Computed values

According to r2SCAN+rVV10, one He atom in Si<sub>44</sub>N<sub>62</sub>H<sub>26</sub> model of a-SiN:H with 20% hydrogen content (in a ring of 8 Si and 8 N atoms at the bottleneck of a single cell, with a closest contact of 1.99 Å (He–H), centered 1.79 Å from the nearest atom in the unperturbed amorphous structure) (remark: not checked against measurements; the glass is a bond-switching model) has a barrier to permeation (highest point of the easiest path through the glass, relative to the free gas) of 0.69 eV, a barrier to diffusion (highest point of the easiest path through the glass, relative to the lowest site) of 0.63 eV and a zero-point correction to the barrier to permeation of 0.06 eV.
According to PBE0-D3(BJ) on r2SCAN+rVV10 geometries, one He atom in low-density a-SiO<sub>2</sub> (closest guest–host pair He···O at 2.71 Å, in one cell's bottleneck, bounded by a ring of 9 Si plus 9 O and centred 2.69 Å from the nearest atom of the glass without the guest) (remark: not checked against measurements; the glass is a bond-switching model) has a barrier to permeation (highest point of the easiest path through the glass, relative to the free gas) of -0.02 eV and a barrier to diffusion (highest point of the easiest path through the glass, relative to the lowest site) of 0.03 eV.
According to rev-vdW-DF2 on r2SCAN+rVV10 geometries, one CH4 molecule in porous organosilicate glass (SiCOH) with two methyl groups to three Si (modelled as Si27C18O45H54) (at one cell's bottleneck, centred 2.79 Å from the nearest atom of the undisturbed glass, closest contact H to H 2.40 Å) (remark: not checked against measurements; the glass is a bond-switching model; what the saddle joins is unconfirmed; one of the path's saddles is unconfirmed, so the barrier may be too low; a lower path may be missing; the top is approximate, as no saddle converged) has a barrier to permeation (highest point of the easiest path through the glass, relative to the free gas) of -0.11 eV and a barrier to diffusion (highest point of the easiest path through the glass, relative to the lowest site) of 0.17 eV.
According to r2SCAN+rVV10, one H2O molecule in SiO<sub>2</sub> glass with six Si atoms per OH group (represented by Si<sub>36</sub>O<sub>75</sub>H<sub>6</sub>) (at one supercell's bottleneck, with a closest H–O contact of 2.34 Å and its centre 2.34 Å from the nearest atom of the empty host) (remark: not checked against measurements; the glass is a bond-switching model; a lower path may be missing) has a barrier to permeation (highest point of the easiest path through the glass, relative to the free gas) of -0.24 eV, a barrier to diffusion (highest point of the easiest path through the glass, relative to the lowest site) of 0.56 eV and a zero-point correction to the barrier to permeation of 0.08 eV.
According to r2SCAN+rVV10, one H2 molecule in Si<sub>40</sub>O<sub>40</sub>N<sub>18</sub>C<sub>10</sub>H<sub>14</sub> model of amorphous SiOCN with 11 at.% hydrogen (remark: not checked against measurements; the glass is a bond-switching model; in some cells the top is approximate, as no saddle converged, or one of the path's saddles is unconfirmed, so the barrier may be too low) has a barrier to permeation (highest point of the easiest path through the glass, relative to the free gas, median over 5 cells) of 0.23 eV, a barrier to permeation with zero-point energy (highest point of the easiest path through the glass, relative to the free gas, median over 5 cells) of 0.36 eV, a barrier to diffusion (highest point of the easiest path through the glass, relative to the lowest site, median over 5 cells) of 0.37 eV and a barrier to diffusion with zero-point energy (highest point of the easiest path through the glass, relative to the lowest site, median over 5 cells) of 0.45 eV.
At the r2SCAN on r2SCAN+rVV10 geometries level, one CO molecule in hydrogenated amorphous silicon carbon nitride (SiCN:H) with 39 at.% H (model composition Si<sub>36</sub>N<sub>22</sub>C<sub>28</sub>H<sub>54</sub>) (migration bottleneck in a single cell, within a ring of 13 Si, 10 C and 3 N, nearest atom of the unperturbed glass 1.81 Å from the center, O–H the shortest contact at 2.27 Å) (remark: not checked against measurements; the glass is a bond-switching model; for the intact gas, which may also react with the glass) shows a barrier to permeation (highest point of the easiest path through the glass, relative to the free gas) of 0.63 eV and a barrier to diffusion (highest point of the easiest path through the glass, relative to the lowest site) of 0.72 eV.
According to r2SCAN+rVV10, one Ar atom in Si<sub>32</sub>P<sub>4</sub>O<sub>74</sub> supercell representing PSG with Si/P = 8 (closest guest–host pair Ar···O at 2.63 Å, in one cell's bottleneck, bounded by a ring of 9 Si plus 9 O and centred 1.56 Å from the nearest atom of the glass without the guest) (remark: not checked against measurements; the glass is a bond-switching model) has a barrier to permeation (highest point of the easiest path through the glass, relative to the free gas) of 1.47 eV, a barrier to diffusion (highest point of the easiest path through the glass, relative to the lowest site) of 1.77 eV and a zero-point correction to the barrier to permeation of 0.02 eV.
At the r2SCAN on r2SCAN+rVV10 geometries level, one Xe atom in Si<sub>4</sub>O<sub>5</sub>N<sub>2</sub> glass (at the bottleneck of one simulation cell, within a ring of 8 Si, 3 N and 5 O, centered 1.74 Å from the nearest atom of the unperturbed glass, shortest contact Xe···O 2.68 Å) (remark: not checked against measurements; a learned potential made the glass) shows a barrier to permeation (highest point of the easiest path through the glass, relative to the free gas) of 3.18 eV and a barrier to diffusion (highest point of the easiest path through the glass, relative to the lowest site) of 2.36 eV.
According to r2SCAN+rVV10, one NH3 molecule in hydrogenated amorphous silicon carbon nitride (SiCN:H) with 21 at.% H (model composition Si<sub>46</sub>N<sub>32</sub>C<sub>26</sub>H<sub>28</sub>) (at the bottleneck of one cell, ring of 8 Si, 3 C and 5 N atoms, centered 1.33 Å from the nearest atom of the unperturbed glass, shortest contact H–H 1.70 Å) (remark: not checked against measurements; the glass is a bond-switching model; bonds of the glass change; for the intact gas, which may also react with the glass; counted from a lower form of the glass; a lower path may be missing) has a barrier to permeation (highest point of the easiest path through the glass, relative to the free gas) of 2.59 eV, a barrier to diffusion (highest point of the easiest path through the glass, relative to the lowest site) of 3.47 eV and a zero-point correction to the barrier to permeation of 0.14 eV.
According to r2SCAN on r2SCAN+rVV10 geometries, one CH4 molecule in hydrogenated amorphous silicon-carbon alloy (a-SiC:H) with 42 at.% H (model composition Si<sub>40</sub>C<sub>44</sub>H<sub>60</sub>) (remark: not checked against measurements; the glass is a bond-switching model; in some cells a lower path may be missing) has a barrier to permeation (highest point of the easiest path through the glass, relative to the free gas, median over 5 cells) of 2.81 eV and a barrier to diffusion (highest point of the easiest path through the glass, relative to the lowest site, median over 5 cells) of 2.34 eV.
At the PBE0-D3(BJ) on r2SCAN+rVV10 geometries level, one HF molecule in organosilicate glass (SiCOH) with CH2 as a quarter of its bridges (modelled as Si32C16O48H32) (remark: not checked against measurements; the glass is a bond-switching model) shows a barrier to permeation (highest point of the easiest path through the glass, relative to the free gas, median over 5 cells) of -0.06 eV and a barrier to diffusion (highest point of the easiest path through the glass, relative to the lowest site, median over 5 cells) of 0.46 eV.
According to PBE0-D3(BJ) on r2SCAN+rVV10 geometries, one N2 molecule in amorphous HfSiO4 (at one cell's bottleneck, in a ring of 2 Hf, 6 Si and 8 O atoms, centred 1.5 Å from the nearest atom of the undisturbed glass, closest contact N to O 2.46 Å) (remark: not checked against measurements; a learned potential made the glass; bonds of the glass change) has a barrier to permeation (highest point of the easiest path through the glass, relative to the free gas) of 1.20 eV and a barrier to diffusion (highest point of the easiest path through the glass, relative to the lowest site) of 1.54 eV.
According to rev-vdW-DF2 on r2SCAN+rVV10 geometries, one N2 molecule in ZrO<sub>2</sub> glass (remark: not checked against measurements; a learned potential made the glass; for the intact gas, which may also react with the glass; in some cells one of the path's saddles is unconfirmed, so the barrier may be too low, or a lower path may be missing) has a barrier to permeation (highest point of the easiest path through the glass, relative to the free gas, median over 5 cells) of 4.74 eV and a barrier to diffusion (highest point of the easiest path through the glass, relative to the lowest site, median over 5 cells) of 3.54 eV.
According to r2SCAN on r2SCAN+rVV10 geometries, one N2 molecule in organosilicate glass (SiCOH) with one methyl group to three Si (modelled as Si30C10O55H30) (at one cell's bottleneck, centred 0.53 Å from the nearest atom of the undisturbed glass, closest contact N to H 2.46 Å) (remark: not checked against measurements; the glass is a bond-switching model) has a barrier to permeation (highest point of the easiest path through the glass, relative to the free gas) of 0.78 eV and a barrier to diffusion (highest point of the easiest path through the glass, relative to the lowest site) of 0.87 eV.
According to r2SCAN+rVV10, one NH3 molecule in hydrogenated amorphous silicon, with 10% H (modelled as H12Si108) (at one cell's bottleneck, centred 1.72 Å from the nearest atom of the undisturbed glass, closest contact H to H 1.70 Å) (remark: not checked against measurements; a learned potential made the glass; for the intact gas, which may also react with the glass; what the saddle joins is unconfirmed; a lower path may be missing; the top is approximate, as no saddle converged) has a barrier to permeation (highest point of the easiest path through the glass, relative to the free gas) of 1.55 eV, a barrier to diffusion (highest point of the easiest path through the glass, relative to the lowest site) of 1.70 eV and a zero-point correction to the barrier to permeation of 0.09 eV.
At the rev-vdW-DF2 on r2SCAN+rVV10 geometries level, one H2O molecule in SiCO glass without hydrogen (carbon content 9 at.%, represented by Si<sub>42</sub>C<sub>10</sub>O<sub>64</sub>) (closest guest–host pair H···O at 1.88 Å, in one cell's bottleneck, bounded by a ring of 7 Si plus 7 O and centred 2.28 Å from the nearest atom of the glass without the guest) (remark: not checked against measurements; the glass is a bond-switching model; for the intact gas, which may also react with the glass) shows a barrier to permeation (highest point of the easiest path through the glass, relative to the free gas) of 0.22 eV and a barrier to diffusion (highest point of the easiest path through the glass, relative to the lowest site) of 0.97 eV.
According to PBE0-D3(BJ) on r2SCAN+rVV10 geometries, one Kr atom in amorphous silicon oxyfluoride (SiOF) whose F atomic fraction is 7% (represented by Si<sub>36</sub>F<sub>8</sub>O<sub>68</sub>) (closest guest–host pair Kr···O at 2.88 Å, in one cell's bottleneck, bounded by a ring of 11 Si plus 11 O and centred 2.11 Å from the nearest atom of the glass without the guest) (remark: not checked against measurements; the glass is a bond-switching model) has a barrier to permeation (highest point of the easiest path through the glass, relative to the free gas) of 1.02 eV and a barrier to diffusion (highest point of the easiest path through the glass, relative to the lowest site) of 1.26 eV.
According to r2SCAN+rVV10, one triplet O2 molecule in Al<sub>2</sub>SiO<sub>5</sub> glass (one simulation cell's bottleneck, Al3Si3O6 ring, centered 1.58 Å from the closest atom of the pristine glass, closest contact O···O = 2.38 Å) (remark: not checked against measurements; a learned potential made the glass; bonds of the glass change; the search can miss sites where the gas takes an electron or reacts) has a barrier to permeation (highest point of the easiest path through the glass, relative to the free gas) of 1.78 eV, a barrier to diffusion (highest point of the easiest path through the glass, relative to the lowest site) of 2.09 eV and a zero-point correction to the barrier to permeation of 0.07 eV.
At the rev-vdW-DF2 on r2SCAN+rVV10 geometries level, one H2O molecule in Si<sub>28</sub>B<sub>24</sub>N<sub>54</sub>C<sub>8</sub>H<sub>10</sub> model of amorphous SiBCN with 8 at.% hydrogen (migration bottleneck in a single cell, within a ring of 4 Si, 5 B and 9 N, nearest atom of the unperturbed glass 1.78 Å from the center, O–H the shortest contact at 1.86 Å) (remark: not checked against measurements; the glass is a bond-switching model; for the intact gas, which may also react with the glass; a lower path may be missing) shows a barrier to permeation (highest point of the easiest path through the glass, relative to the free gas) of -0.06 eV and a barrier to diffusion (highest point of the easiest path through the glass, relative to the lowest site) of 0.78 eV.
According to r2SCAN on r2SCAN+rVV10 geometries, one H2O molecule in Si<sub>40</sub>O<sub>70</sub> model of amorphous SiOₓ with x = 1.75 (closest guest–host pair H···O at 1.85 Å, in one cell's bottleneck, bounded by a ring of 8 Si plus 7 O and centred 2.43 Å from the nearest atom of the glass without the guest) (remark: not checked against measurements; the glass is a bond-switching model) has a barrier to permeation (highest point of the easiest path through the glass, relative to the free gas) of 0.12 eV and a barrier to diffusion (highest point of the easiest path through the glass, relative to the lowest site) of 0.54 eV.